According to TASK, a V_O–S pair near the monoclinic HfO2(001)/amorphous SiO2 heterointerface (defect depth 0.2 Å from interface 1, host m-HfO2) (remark: one site in one model; the defect moves or rebonds away from this site; includes a wider rearrangement of the stack; the same calculation in HSE06 missed its lab check) has an ε(+2/0) − E_VBM (monoclinic HfO2) of 1.70 eV.